Computed values

compound	symmetry	system	functional	result
SrLaIrH6Te	P2/m	(001) surface	DFT-r2SCAN	surface energy 0.42 J/m2
KMn₂(PO₄)₃	R3̄c	-	r²SCAN+U	magnetic moment 0.00 Bohr magnetons per atom
HfNb₃Se₂	P4mm	-	r²SCAN+rVV10	rigidity modulus 45 GPa; elastic modulus 112 GPa
Ba₂MoO₃F₄	Cc	-	DFT-r2SCAN	magnetic moment 0.00 Bohr magnetons per atom
Ca10CoCr9O38(O2)	C2	-	r²SCAN+U	volume 13.7 Å³ per atom
PbWO₄	P2₁3	-	DFT-r2SCAN	weighted surface energy γ̄ (Wulff shape) 0.32 J/m2; flatness of the equilibrium crystal habit 1; elongation of the crystal's equilibrium form 1; Wulff shape sphericity Ψ 0.95; formation energy of a 5-nanometer particle -2.009 eV/atom
Au₂TiAl	Fm3̄m	(211) slab	DFT-r2SCAN	work function 4.32 eV
K₁₁Zr₂₄N₃₆	P3̄1m	H at an interstitial site	DFT-r2SCAN	binding energy of a single interstitial H atom 1.62 eV; volume occupied by a single inserted H atom 0.1 Å³; M_tot(host cell + one H atom) − M_tot(host cell) 0.00 μ_B
ordered In₀.₅Ga₀.₅N	Pna2₁	-	a fit to the RPA's screening (on r²SCAN's bands)	range-separation parameter of the model dielectric function 1.36 Å⁻¹
Y₂Si₄N₇	P1	-	DFT-HSE06	calculated Eg^SOC 1.77 eV
ordered Cd₀.₂₅Zn₀.₇₅S	Pmn2₁	-	r²SCAN+rVV10	magnetic moment 0.00 Bohr magnetons per atom
Ir15In3Sn4B8	P-62m	-	DFT-r2SCAN	formation enthalpy -0.27 eV/atom